Computed values

When a (100) slab of ZnCd₂S₃ (space group Pmn2₁) (8.0 Å thick film) is calculated with r2SCAN meta-GGA, the ionization energy is 6.32 eV.
We ran HSE06 hybrid DFT on a (100) slab of VOF (space group Pnma) (10.5 Å thick film) and found that its ionization energy is 6.18 eV.
When a (010) slab of baddeleyite TiO₂ (7.3 Å thick film) is calculated with SCAN, the ionization energy is 6.01 eV. In experiments on TiO2 (phase not stated), the ionisation energy is 7.3 eV.
We ran r2SCAN meta-GGA on a (010) slab of KCN (space group Cc) (8.7 Å thick film) and found that its ionization energy is 6.44 eV.
We ran HSEsol on the (110) surface of PbClBr (space group Pnma) (7.8 Å film) and found that its ionization energy is 7.43 eV.
We ran HSE06 hybrid DFT on the (010) surface of LaTeO4F (space group C2/m) (7.6 Å film) and found that its ionization energy is 8.52 eV.
When a film, in (100) orientation, of ordered Cd₀.₅Hg₀.₅S (~10 Å slab cut parallel to {110} of the cubic parent structure, with Se occupying the outermost S sites) is calculated with GGA-PBEsol, the ionization energy is 5.44 eV.
When a (010) slab of NbYO₄ (space group P2/c) (5.4 Å thick film) is calculated with r2SCAN meta-GGA, the ionization energy is 7.33 eV.
When a (100) slab of CaLiAs (space group P4/nmm) (10.5 Å thick film) is calculated with HSE06 hybrid DFT (remark: doubtful: the cell, or its vacuum, may be too small for this result), the ionization energy is 3.20 eV.
When a (100) slab of ordered In₀.₈Al₀.₂As₀.₄Sb₀.₆ (space group Imm2) (8.9 Å thick film) is calculated with r2SCAN meta-GGA, the ionization energy is 4.84 eV.
When a (010) slab of Si (space group P2₁/m) (5.8 Å film with H-terminated surfaces) is calculated with r2SCAN+rVV10, the ionization energy is 5.46 eV.
When a (010) slab of ordered In₀.₂Ga₀.₂Al₀.₆P (space group Imm2) (7.8 Å thick film) is calculated with GGA-PBEsol, the ionization energy is 5.48 eV.